Simulation summary

Q: What does DFT-r2SCAN give for O substituting for C (next to 4 Si) in Ge7Si7C2 (P1) (1 in 4)?
A: The substitution energy E_sub is -3.5 eV.

Task: estimate the r²SCAN+rVV10 result for Ta substituting for Cr in CrAuSe4 (P2/m) (1 in 4) (remark: doubtful: it includes the strain energy of another functional's geometry).
Answer: substitution energy E_sub 0.5 eV

Task: estimate the DFT-HSE06 result for the point defect Cd_Cu in Y2CuTe (P21/m, no. 11) (1/8 substitution) (remark: doubtful: it includes the strain energy of another functional's geometry).
Answer: substitution energy E_sub -0.2 eV

Task: estimate the DFT-PBEsol result for the point defect Pb_Ru in B2 ruthenium aluminide (1/16 substitution).
Answer: substitution energy E_sub 2.2 eV

Q: What does DFT-r2SCAN give for the point defect Cr_W (site 2 of 3) in NbW6Mo (Cmmm, no. 65) (1/24 substitution)?
A: The substitution energy E_sub is 0.7 eV.

Task: estimate the DFT-PBEsol result for the point defect Pt_Ta in L12 TaRh3 (1/8 substitution).
Answer: substitution energy E_sub 3.1 eV

Q: What does SOGGA give for Ag substituting for Cu in Hf2CuAs4 (P-4m2) (1 in 4) (remark: doubtful: it includes the strain energy of another functional's geometry)?
A: The substitution energy E_sub is 0.7 eV.

Q: What does DFT-PBEsol give for the point defect Zr_Sc (site 3 of 3) in Sc3In2GaN6 (Pm, no. 6) (1/12 substitution) (remark: doubtful: it relaxed to a cell whose proportions differ from the given one's by over 8%)?
A: The substitution energy E_sub is 0.5 eV.

Task: estimate the MACE-MPA-0+D3(BJ) (machine-learned potential) result for the point defect As_P in PNO (I212121, no. 24) (1/12 substitution) (remark: doubtful: the cell isn't fully relaxed).
Answer: substitution energy E_sub 3.2 eV

Q: What does r²SCAN+D3(BJ) give for Re substituting for Nb in WNbS4 (P-6m2) (1 in 4)?
A: The substitution energy E_sub is 0.6 eV.

Task: estimate the DFT-HSE06 result for the point defect Si_Al in YSc2AlO6 (R3, no. 146) (1/4 substitution).
Answer: substitution energy E_sub 4.0 eV

Q: What does DFT-r2SCAN give for Na substituting for Ba (12-fold site) in Ba3Ti4O9 (R-3m) (1 in 6)?
A: The substitution energy E_sub is 1.5 eV.

Q: What does DFT (LDA) give for Sb substituting for S in Ga2SeS (R3m) (1 in 7) (remark: doubtful: it includes the strain energy of another functional's geometry)?
A: The substitution energy E_sub is 2.0 eV.

Task: estimate the DFT-r2SCAN result for the point defect As_Sb in Cs2K2ZnSb2 (R-3m, no. 166) (1/8 substitution).
Answer: substitution energy E_sub 0.0 eV

Q: What does PET-OMat-S (machine-learned potential) give for Cd substituting for Ag in Pd6AgSb (P4/mmm) (1 in 4)?
A: The substitution energy E_sub is -0.9 eV.

Q: What does DFT-r2SCAN give for the point defect Rb_Cs in CsLiCdTe2 (I-4m2, no. 119) (1/9 substitution)?
A: The substitution energy E_sub is 0.2 eV.